Formula & Symmetry & Method & Remark & Enthalpy of formation [eV atom⁻¹] & experiment \\
\hline
In2Au4SbBi & Fmmm, No. 69 & PET-OMat-S (machine-learned potential) & - & -0.09 & - \\
TaNbTi2C3 & R3m, No. 160 & DFT-PBEsol & - & -0.74 & - \\
Nb5Al & Cmmm, No. 65 & WC & doubtful: it includes the strain energy of another functional's geometry & -0.10 & - \\
ZnAsSe2S & P-1, No. 2 & rVV10 & - & -0.20 & - \\
BaN2 & C2/c, No. 15 & DFT-HSE06 & - & -0.40 & formation enthalpy -41 kcal/mol (298 K) \\
SnGe4Si & P3m1, No. 156 & DFT-r2SCAN & - & 0.06 & - \\
SrMg2Se3 & Immm, No. 71 & DFT-HSE06 & - & -1.61 & - \\
LiAlS2 & P-4m2, No. 115 & TM & - & -1.31 & - \\
LaAg4In & Cmmm, No. 65 & PBEsol+D3(BJ) & doubtful: it includes the strain energy of another functional's geometry & -0.19 & - \\
Zn4SeS3F4 & P1, No. 1 & r2SCAN+D3(BJ) & - & -1.47 & - \\
ordered ZnS0.6Se0.4 & R3m, No. 160 & r2SCAN+D3(BJ) & doubtful: it includes the strain energy of another functional's geometry & -0.94 & - \\
HfTi3C2 & Pm & DFT-r2SCAN & - & -0.76 & - \\
Au5InSb & P4/mmm, No. 123 & DFT-HSE06 & - & -0.02 & - \\
In3GaAs3Sb & Pm & WC & doubtful: it includes the strain energy of another functional's geometry & -0.15 & - \\
Zn3InAl & P63mc & SG4 & - & 0.11 & - \\
GaAlBSb3 & C222_1, No. 20 & DFT-PBEsol & - & 0.12 & - \\
RaMgBiH & P3m1, No. 156 & DFT-HSE06 & - & -0.70 & - \\
Ga7N3Sb4 & R3, No. 146 & rSCAN & doubtful: it includes the strain energy of another functional's geometry & -0.07 & - \\
TiNiSi & P-62m & DFT (LDA) & doubtful: it includes the strain energy of another functional's geometry & -0.87 & - \\
Ti3AlCo4 & Im-3m, No. 229 & DFT-r2SCAN & - & -0.48 & - \\
PtAuAgIn & P4_2/mmc, No. 131 & DFT-PBEsol & - & -0.21 & - \\
InGa2BSb4 & R3m, No. 160 & DFT (LDA) & - & 0.16 & - \\
ZnB2O4 & C2/c, No. 15 & DFT-PBEsol & - & -2.18 & - \\
K2SICl3Br2 & Fmm2, No. 42 & DFT-PBEsol & - & -0.98 & - \\
NaIn2SbTe2 & I-4m2, No. 119 & rev-vdW-DF2 & - & -0.41 & - \\
TiTaGaC & P-3m1, No. 164 & DFT-r2SCAN & - & -0.76 & - \\
NaBO2 & C2/c & RPA@r2SCAN & - & -2.40 & NaBO2 (R-3c): formation enthalpy -975.7 kJ/mol (298 K) \\
LaSF & P-6m2, No. 187 & PET-MAD-S 1.6 (machine-learned potential) & - & -3.44 & - \\
Cu3ScAl2O6 & C2/m, No. 12 & DFT-r2SCAN & - & -2.40 & - \\
ordered Sn0.5Ge0.5S0.25Se0.75 & Pm, No. 6 & rev-vdW-DF2 & doubtful: it includes the strain energy of another functional's geometry & -0.38 & - \\
Au2B & Pnnm, No. 58 & PET-MAD-S 1.6 (machine-learned potential) & doubtful: it relaxed to a cell whose proportions differ from the given one's by over 8% & 0.47 & - \\
ordered In0.75Al0.25P0.25Sb0.75 & Amm2, No. 38 & DFT-r2SCAN & - & -0.26 & - \\